Simulation summary

Compound; Symmetry; System; Method; Remark; Transition level above the valence band top at +2% biaxial strain in the (001) plane in the most favourable orientation (0/-1) [eV]; Transition level above the valence band top at +1% strain under uniaxial stress along [110] in the most favourable orientation (0/-1) [eV]
diamond cubic Si; Fd-3m; Pt on Si's site next to interstitial H, in its lowest form at each charge; hybrid DFT (HSE06); "the spin is unsure; it may have changed its form"; 0.531; 0.607